Simulation summary

* clean Mo(110), surface Mo atom (bonded to 10 Mo, and to 2 C of the adsorbate; 0.1 Å above the adsorbate-free surface's top heavy atom) beside the adsorbed product of the step aniline → NHPh* + H* (aniline dissociates at a bond to H), adsorbed at a surface density of 0.89 × 10¹⁴ per cm²: PBEsol ΔSCF on r2SCAN+rVV10 geometries (remark: its lab check passed, but had no case like this; the product may have lower forms) Mo 3d5/2 binding energy (referenced to the Fermi level, calibrated to one measured line) 227.84 eV, Mo 3d5/2 CLS relative to the substrate component -0.05 eV